Computed values

Hf4Zr4C4N [C2/m] by r2SCAN+SOC (remark: doubtful: it includes the strain energy of another functional's geometry) -> formation energy -1.05 eV/atom
Sn<sub>2</sub>AuLi<sub>2</sub> [No. 141] by DFT (r2SCAN) -> formation energy -0.47 eV/atom
RhCoNb<sub>6</sub> [No. 200] by hybrid DFT (HSE06) -> formation energy -0.15 eV/atom
YbPdPt4 [Cmmm] by DFT (r2SCAN) (remark: doubtful: two programs disagree under PBEsol) -> formation energy -0.64 eV/atom
Hf2ZrSnS8 [Pm] by TM (remark: doubtful: it includes the strain energy of another functional's geometry) -> formation energy -1.37 eV/atom
CuC4NH3I [P-1] by mBEEF (remark: doubtful: it includes the strain energy of another functional's geometry) -> formation energy -0.09 eV/atom
GaAlIn₆Se₆S₂ [P1] by r2SCAN+D3(BJ) -> formation energy -0.70 eV/atom
SnNiSc [No. 189] by hybrid DFT (HSE06) (remark: doubtful: it includes the strain energy of another functional's geometry) -> formation energy -0.72 eV/atom
AuK<sub>2</sub>Br<sub>5</sub> [No. 12] by vdW-DF-cx (remark: doubtful: it includes the strain energy of another functional's geometry) -> formation energy -1.26 eV/atom
Ga<sub>2</sub>Ni<sub>4</sub>ZrLa [No. 187] by DFT (PBEsol) -> formation energy -0.53 eV/atom
WTl<sub>3</sub>O<sub>3</sub>F<sub>3</sub> [No. 146] by DFT-LDA -> formation energy -2.05 eV/atom
Ga<sub>2</sub>AlInP<sub>3</sub>Sb [No. 6] by GAM -> formation energy -0.06 eV/atom
PbBrI [No. 62] by DFT (PBEsol) -> formation energy -0.93 eV/atom
AuCuRb<sub>2</sub>IBr<sub>5</sub> [No. 42] by DFT (r2SCAN) -> formation energy -1.12 eV/atom
PdCoFeMn [No. 99] by DFT (PBEsol) -> formation energy 0.10 eV/atom
Hf3VSe6Te2 [Pm], sheet, 1 layer by HSE06+D3(BJ) (remark: doubtful: it includes the strain energy of another functional's geometry) -> formation energy -1.04 eV/atom
SnCo<sub>3</sub>Nb<sub>2</sub> [No. 194] by DFT (PBEsol) -> formation energy -0.15 eV/atom
Cd<sub>2</sub>SiGeO<sub>6</sub> [No. 146] by RPA@r2SCAN -> formation energy -1.96 eV/atom
Ag<sub>2</sub>AuPt [No. 12] by hybrid DFT (HSE06) (remark: doubtful: it includes the strain energy of another functional's geometry) -> formation energy -0.05 eV/atom
Ir<sub>4</sub>FeCr<sub>4</sub> [No. 44] by MACE-MPA-0 (machine-learned potential) -> formation energy -0.06 eV/atom
RhNi<sub>5</sub>MnTa [No. 47] by DFT (PBEsol) -> formation energy -0.26 eV/atom
Al<sub>2</sub>Y<sub>6</sub>C [No. 225] by PET-OMat-S (machine-learned potential) -> formation energy -0.34 eV/atom
ZnLaSi [No. 187] by GAM (remark: doubtful: it includes the strain energy of another functional's geometry) -> formation energy -0.29 eV/atom
Ga2In8As3PSb6 [Pm] by DFT (r2SCAN) -> formation energy -0.26 eV/atom